Simulation summary

compound  symmetry  case  functional  remark  result
Nb5Pd4P4  I4/m  r2SCAN structure  r2SCAN + SOC  -  ballistic conductance per unit area across the (001) plane 0.330 ×10¹⁵ S/m²; ballistic conductance per unit area across the (100) plane 0.312 ×10¹⁵ S/m²; ballistic conductance per unit area across the (110) plane 0.313 ×10¹⁵ S/m²; ballistic conductance per unit area across the (101) plane 0.327 ×10¹⁵ S/m²; ballistic conductance per unit area across the (111) plane 0.323 ×10¹⁵ S/m²
Se-site Au in free-standing 2H-MoSe2 single layer  -  -  DFT-HSE06  a lower bound, as the guest's own compounds aren't counted; not checked against measurements  E_f (q = 0, Mo-rich, μ_Au = μ(fcc Au)) 1.95 eV; E_f (q = 0, Se-rich, μ_Au = μ(fcc Au)) 3.10 eV
amorphous phase of In-Ga-Zn-O with 2:1:2 cation stoichiometry  -  Ga atom (with a share of the trapped electrons; neighbours O at 1.86, 1.90, 1.91 and 1.99 Å; nearest metal In at 2.65 Å; 2.7 Å from the defect) at interstitial H (charge -1; as a hydroxyl; nearest metals Zn at 2.3 Å, In at 2.5 Å, Zn at 2.5 Å, In at 2.6 Å and Ga at 2.7 Å)  LAK ΔSCF on r2SCAN geometries  not checked against measurements; a learned potential made the glass; it may ionize in a larger cell; metals trap two of the electrons, and in HSE06 such forms are almost never as stable as charge +1; includes a lasting rearrangement of the glass; without the cell's charged background, about 0.2 eV higher per unit of positive charge  Ga 2p core-level shift (CLS) from the mean Ga binding energy in the pristine film -0.80 eV
vanadium-on-hafnium defect in a suspended monolayer of 1T-HfS2  -  -  rev-vdW-DF2  one charge is never the lowest in HSE06 (negative U); such values missed their lab check  trap level E_t − E_v (2+/+) -1.19 eV; trap depth E_c − E_t (2+/+) 2.41 eV; ε(+2/+1) vs. vacuum -7.71 eV; trap level E_t − E_v (+/0) 0.15 eV; trap depth E_c − E_t (+/0) 1.07 eV; ε(+1/0) vs. vacuum -6.37 eV